DFT results

wurtzite GaN alloyed with Ca and Hf at 16.7% and 16.7% of the cation sites, respectively, fully relaxed, single Ga$_{32}$Ca$_{8}$Hf$_{8}$N$_{48}$ SQS / r2SCAN (remark: not checked against measurements) / low-frequency dielectric constant for E ⊥ c, clamped cell 11.08 / clamped static relative permittivity along the c axis 13.72
wurtzite GaN with B on 2.08% of the cation sites, stress-free, one quasi-random Ga47BN48 cell / HSE06 (remark: not checked against measurements) / low-frequency dielectric constant for E ⊥ c, clamped cell 9.33 / clamped static relative permittivity along the c axis 10.32
Gd-substituted wurtzite Al$_{0.83}$Sc$_{0.17}$N (12.5% cation-site substitution), fully relaxed, single Al$_{34}$Sc$_{8}$Gd$_{6}$N$_{48}$ SQS / r2SCAN+rVV10 / low-frequency dielectric constant for E ⊥ c, clamped cell 9.78 / clamped static relative permittivity along the c axis 12.90
In-substituted wurtzite GaN (8.33% cation-site substitution), fully relaxed, single Ga$_{44}$In$_{4}$N$_{48}$ SQS / r2SCAN+rVV10 (remark: not checked against measurements) / low-frequency dielectric constant for E ⊥ c, clamped cell 9.82 / clamped static relative permittivity along the c axis 10.87
wurtzite AlN with Yb on 8.33% of the cation sites, stress-free, one quasi-random Al44Yb4N48 cell / r2SCAN / low-frequency dielectric constant for E ⊥ c, clamped cell 8.25 / clamped static relative permittivity along the c axis 10.03
wurtzite AlN alloyed with Mg and Ta at 16.7% and 8.33% of the cation sites, respectively, fully relaxed, single Al$_{36}$Mg$_{8}$Ta$_{4}$N$_{48}$ SQS / r2SCAN / low-frequency dielectric constant for E ⊥ c, clamped cell 8.51 / clamped static relative permittivity along the c axis 10.34
wurtzite AlN alloyed with Zn and Ta at 25% and 12.5% of the cation sites, respectively, fully relaxed, single Al$_{30}$Zn$_{12}$Ta$_{6}$N$_{48}$ SQS / r2SCAN / low-frequency dielectric constant for E ⊥ c, clamped cell 9.66 / clamped static relative permittivity along the c axis 12.16
wurtzite Zn$_{0.67}$Mg$_{0.33}$O doped with Sn (2.08% of cation sites), charge-compensated by cation vacancies (2.08% of cation sites), fully relaxed, single Zn$_{30}$Mg$_{16}$SnO$_{48}$ SQS / LDA (remark: not checked against measurements) / low-frequency dielectric constant for E ⊥ c, clamped cell 7.75 / clamped static relative permittivity along the c axis 11.18
wurtzite GaN with Li on 8.33% of the cation sites and Nb on 8.33% of the cation sites, stress-free, one quasi-random Ga40Li4Nb4N48 cell / PBEsol (remark: not checked against measurements) / low-frequency dielectric constant for E ⊥ c, clamped cell 11.92 / clamped static relative permittivity along the c axis 17.12
wurtzite GaN doped with Zr (12.5% of cation sites), charge-compensated by cation vacancies (4.17% of cation sites), fully relaxed, single Ga$_{40}$Zr$_{6}$N$_{48}$ SQS / HSE06 (remark: not checked against measurements) / low-frequency dielectric constant for E ⊥ c, clamped cell 10.12 / clamped static relative permittivity along the c axis 14.62
wurtzite GaN with Ca on 16.7% of the cation sites and Hf on 16.7% of the cation sites, (0001) film at 0% biaxial strain, one quasi-random Ga32Ca8Hf8N48 cell / r2SCAN+rVV10 (remark: not checked against measurements) / low-frequency dielectric constant for E ⊥ c, clamped cell 11.01 / clamped static relative permittivity along the c axis 13.45
Lu-substituted wurtzite AlN (33.3% cation-site substitution), (0001) thin film under -3% biaxial strain, one quasirandom Al$_{32}$Lu$_{16}$N$_{48}$ supercell / r2SCAN+rVV10 (remark: not checked against measurements) / low-frequency dielectric constant for E ⊥ c, clamped cell 9.13 / clamped static relative permittivity along the c axis 10.79
wurtzite AlN with Mg and Zr substituting for 12.5% and 12.5% of all cations, respectively, and successively filling neighboring (0001) planes, supercell of Al$_{36}$Mg$_{6}$Zr$_{6}$N$_{48}$, σ$_{ij}$ = 0 for all components / r2SCAN / low-frequency dielectric constant for E ⊥ c, clamped cell 9.20 / clamped static relative permittivity along the c axis 10.08
w-Al$_{0.75}$Sc$_{0.25}$N with 4.17% As on the anion sublattice, fully relaxed, single Al$_{36}$Sc$_{12}$N$_{46}$As$_{2}$ SQS / HSE06 / low-frequency dielectric constant for E ⊥ c, clamped cell 9.60 / clamped static relative permittivity along the c axis 12.50
wurtzite Ga0.75Sc0.25N with Y on 2.08% of the cation sites, stress-free, one quasi-random Ga35Sc12YN48 cell / r2SCAN (remark: not checked against measurements) / low-frequency dielectric constant for E ⊥ c, clamped cell 10.60 / clamped static relative permittivity along the c axis 12.85
wurtzite Zn0.67Mg0.33O with Ce on 2.08% of the cation sites and compensating vacancies on 2.08% of the cation sites, stress-free, one quasi-random Zn30Mg16CeO48 cell / r2SCAN+rVV10 (remark: not checked against measurements) / low-frequency dielectric constant for E ⊥ c, clamped cell 8.69 / clamped static relative permittivity along the c axis 9.06